Simulation summary

r2SCAN+rVV10 predicts that C6H11Cl2N3O10 (space group P-1, triclinic) has a calculated VBM–CBM gap of 3.52 eV.